First-principles data

Compound & Symmetry & Case & Theory & Remark & Result \\
\hline
a-In–Ga–Zn–O with cation ratio In:Ga:Zn = 3:1:1 & - & O atom (bonded to 4 In; 3.93 Å from the defect) at interstitial H (charge +1; as a hydroxyl; nearest metals In at 2.6 Å, In at 2.7 Å, Zn at 2.9 Å, In at 2.9 Å and In at 3.1 Å) & DFT (r2SCAN) & not checked against measurements; a learned potential made the glass; without the cell's charged background, about 0.2 eV higher per unit of positive charge; with the core hole its sign may differ & initial-state O 1s binding-energy shift (relative to its element's mean in the defect-free film) -0.01 eV; initial-state O 1s binding-energy shift (relative to the same atom without the defect) 0.13 eV \\
surface reaction cyclo[C(C)CCCCHCH](a) → CC(C)CHCHCC(a) on the Ru(10-15) facet & - & - & r2SCAN+rVV10//rev-vdW-DF2 & the same calculation in rev-vdW-DF2 missed its lab check & activation barrier from the adsorbed reactant 0.88 eV \\
the reaction SiFI3* → SiFI2* + I* on Ni/Si-terminated NiSi(111) & - & - & rev-vdW-DF2 & this method missed its lab check & activation barrier from the adsorbed reactant 0.12 eV; energy of the transition state relative to the gas-phase reactant -0.61 eV \\
MgCp2 adsorbed on bare amorphous InGaZnO4 & - & coverage 0.86 per nm², reacted: split into MgC5H5 (on O and Zn) and C5H5 (on In), 5 Mg-C bonds opened & r2SCAN+rVV10 & not checked against measurements; one small patch, and a learned potential made the glass; other products may be lower & reactive adsorption energy from the gas (negative if exothermic) -3.21 eV \\
c-indium(III) oxide & - & F on the O site neighboring N on the O site (FO–NO), charge +1, spin 1/2, about C1 symmetry, nucleus: In with 5 O at 2.13 to 2.26 Å and 1 N at 2.20 Å, 2.2 Å from the atom with the most spin & DD-PBE0 on HSE06 geometries & the isotropic part lacks core polarization & isotropic ¹¹⁵In hyperfine coupling a -149 MHz; axial ¹¹⁵In hyperfine coupling b (A∥ = a + 2b) -3.36 MHz \\
GaAs (gallium arsenide) & #216 & antiphase domain boundary on (110), after sliding sideways from the ideal structure, under 2% compressive biaxial strain in the plane & PBEsol on r2SCAN geometries & not checked against measurements & fault energy 447 mJ/m² \\
bare W(110) surface & - & reaction [C3H9O3Si]* + Hf(NMe2)4 → NMe2* + [C3H9O3Si]Hf(NMe2)3* (Hf(NMe2)4 = tetrakis(dimethylamido)hafnium) at a full inhibitor layer of trimethoxy(phenyl)silane (bound by SiPh(OMe)3 → SiC9H13O3* + ½ H2; 1.3 per nm²), 1.48 nm² cell & r2SCAN+rVV10 & not checked against measurements; from a constrained structure, not a true saddle & transition-state energy (relative to the separated reactants) 0.07 eV; activation barrier (from the adsorbed state) 1.16 eV \\
amorphous ternary oxide containing indium and zinc in a mole ratio of 1 to 2 & - & Zn atom (neighbours O at 1.90, 1.90, 2.00 and 2.05 Å; nearest metal Zn at 2.54 Å; 3.83 Å from the defect) at interstitial H (charge 0; as H on metal; nearest metals Zn at 2.2 Å, In at 2.5 Å, In at 2.6 Å, In at 2.9 Å and Zn at 3.0 Å) & HSE06 on r2SCAN geometries & a learned potential made the glass; the structure isn't a minimum in HSE06; the isotropic part lacks core polarization; this form is never the stable one in HSE06 & isotropic ⁶⁷Zn hyperfine coupling 6.2 MHz; principal ⁶⁷Zn hyperfine value (smallest in size) 5.3 MHz; principal ⁶⁷Zn hyperfine value (middle in size) 5.5 MHz; principal ⁶⁷Zn hyperfine value (largest in size) 7.7 MHz \\
gas-phase reaction PH2Me → PH + CH4 & - & - & CCSD(T)//PBE0-D3(BJ) & not checked against measurements & reaction enthalpy at 298 K 176.0 kJ/mol \\
polar orthorhombic (Pca21) Hf0.75Zr0.25O2 with uncompensated vacancies on 6.25% of the O sites & - & stress-free, one quasi-random Hf24Zr8O60 cell, single domain, axis 1 the long one and 3 along the polarization as counted from fluorite & hybrid DFT (HSE06) & not checked against measurements & elastic constant C11 366 GPa; elastic constant C22 391 GPa; elastic constant C33 363 GPa; elastic constant C23 123 GPa; elastic constant C13 106 GPa; elastic constant C12 142 GPa \\
amorphous In-Zn oxide (In:Zn = 1:3) & - & O atom (bonded to 4 Zn; 2.69 Å from the defect) at an O vacancy holding one H (charge +1; as H on metal; the missing O was bonded to 1 In and 3 Zn; nearest metals Zn at 1.7 Å, In at 2.1 Å, Zn at 2.2 Å, Zn at 2.5 Å and Zn at 3.1 Å) & HSE06 on r2SCAN geometries & such values missed their lab check; a learned potential made the glass & quadrupole coupling C_Q of ¹⁷O 1.56 MHz \\
bare Cu(111) & - & ordered monolayer of the carboxylic acid C19H38O2 (R-COOH → RCOO* + ½ H2, R = octadecyl), 4.55 molecules per nm², 1 per cell & rev-vdW-DF2 & this kind of calculation missed its lab check & monolayer thickness (from the uncoated surface's top atom to the molecules', not counting H) 20.5 Å \\
SiClI3 on tetragonal MoSi2(112) with Si termination & - & - & rev-vdW-DF2 & an adsorbate has partly split & zero-point energy change on adsorption -0.02 eV; net Bader charge on the adsorbate -0.74 e; work function change on adsorption (one adsorbate per 1.24 nm²) 0.30 eV; highest harmonic wavenumber of the adsorbate 441 cm-1 \\
Ge–H bond cleavage in Ge(OH)3-H by OH⁻ in aqueous solution & - & 3 further explicit waters, etchant at 1 mol/L, associative path & ωB97M-V/C-PCM//B3LYP-D4 & this method missed its lab check; the change with temperature is unreliable; ωB97M-V's barriers for Ge and SiGe are far above those from measured etch rates & log10 of the Eyring rate per bond in s⁻¹ (80 °C, 1 mol/L of etchant) -0.8 \\
defect complex of an oxygen vacancy and an added nitrogen atom near the a-Al2O3/a-InGaZn4O7 heterointerface & - & 0.7 Å into the amorphous Al2O3 from interface 1 & DFT (r2SCAN) & one site in one model; includes a wider rearrangement of the stack; a lower structure may be missing; not checked against measurements & passivation reaction energy (negative if exothermic) exchanging atoms with N2 molecules (Fermi level at mid-gap of amorphous InGaZn4O7) 2.24 eV; passivation reaction energy (negative if exothermic) from NH3, releasing 3/2 H2 (Fermi level at mid-gap of amorphous InGaZn4O7) 3.23 eV \\
the gas-phase dissociation GeH3 → GeH2 + H & - & - & PBE0-D3(BJ)//ωB97X-D3(BJ) & not checked against measurements & bond dissociation energy at 0 K 2.45 eV \\
Al/Ir-terminated IrAl(110) with O in a subsurface interstitial position & - & the most weakly bound atom of an adsorbed layer of 9.8 O atoms/nm² (5 per cell), with the others left on the surface, most stable site 2.15 to 4.3 Å deep & rev-vdW-DF2 & this method missed its lab check on pure metals; a whole plane shifted sideways, so it may depend on the slab's size; metastable, as a structure with a displaced host atom lies lower & energy relative to O on the surface 3.32 eV \\
InP (indium phosphide) & - & interstitial Mg atom (Mg_i), charge +2, no free-carrier scattering, 1e20 defects/cm³ & r2SCAN + T-matrix and Boltzmann transport & this method missed its lab check on dopants that give free carriers; the defect's scattering is probably a little low & lattice thermal conductivity at 300 K (free paths limited by boundaries to 20 nm) 3.51 W/(m K); lattice thermal conductivity at 300 K (free paths limited by boundaries to 100 nm) 7.73 W/(m K); lattice thermal conductivity at 300 K (free paths limited by boundaries to 1000 nm) 17.1 W/(m K) \\
bare cubic TaN(100), distorted & - & surface Ta atom (bonded to 5 N, and to Cl of the adsorbate; 0.6 Å below the adsorbate-free surface's top heavy atom; one of 4 alike) beside intact adsorbed HfCl4, coverage 0.65 per nm² & r2SCAN ΔSCF on r2SCAN+rVV10 geometries & its lab check passed, but had no case like this; the thin slab distorts; the surface is metastable, as it has a lower form; the slab is probably too thin, so it may be 0.4 eV off; its calibration, in a metal, may not carry over & core-level Ta 4f7/2 binding energy (from the Fermi level, calibrated to one measured line) 23.81 eV \\
gaseous TiCp2Me2 & - & name: bis(cyclopentadienyl)dimethyltitanium & binary-encounter-Bethe (BEB) theory on Hartree-Fock orbitals with an ωB97M-V threshold & not checked against measurements; Hartree-Fock's electronic state may differ from DFT's & total electron-impact ionization cross section at 70 eV 31.0 Å²; total electron-impact ionization cross section at 100 eV 30.2 Å²; total electron-impact ionization cross section at 200 eV 23.9 Å²; total electron-impact ionization cross section at 500 eV 14.0 Å²; total electron-impact ionization cross section at 1000 eV 8.50 Å² \\
wurtzite GaN & P63mc & B on Ga's site next to Zn on Ga's site, charge -1, C1 symmetry, local vibrational mode: the highest of 8 & DFT (r2SCAN) & - & share of the mode's kinetic energy (on the defect's B) 0.49; share of the mode's kinetic energy (on an N 1.60 Å from the defect's B) 0.14; share of the mode's kinetic energy (on an N 1.70 Å from the defect's B) 0.07; share of the mode's kinetic energy (on an N 1.67 Å from the defect's B) 0.07; share of the mode's kinetic energy (on an N 1.68 Å from the defect's B) 0.06; angle of the motion from the c axis (for the defect's B) 70 degrees \\
oxygen vacancy in amorphous In–Zn–O (In:Zn = 1:5) & - & - & hybrid DFT (HSE06) & a learned potential made the glass; not checked against measurements; the RPA puts such levels lower in energy; some of its traps are shallow in r2SCAN, and may ionise in a larger cell & standard deviation over samples of the transition level (+2/0, between each charge's most stable site) 0.20 eV \\
BBr3(ads) on Mo(110) & - & - & r2SCAN+rVV10//rev-vdW-DF2 & the same calculation in rev-vdW-DF2 missed its lab check; some starts fell apart, so it may be short-lived & adsorption energy (negative if bound) -0.96 eV; formation energy (against HBr(g), BH3(g) and H2(g)) -3.05 eV \\
pristine (10-10) facet of β-phase Si3N4 & - & Cl atom (bonded to Si of the surface; one of 2 alike) of reacted HfCl4 (split into Cl2Hf (on N and Si) and 2 × Cl (on Si)), coverage 0.76 per nm² & r2SCAN on r2SCAN+rVV10 geometries & other products may be lower & Bader charge of Cl (ground state) -0.77 e; Bader charge of Cl (with the core hole, counting its charge) 0.01 e; adsorbate's gain of Bader electrons with the core hole (which overstates the charge transfer) 0.20 \\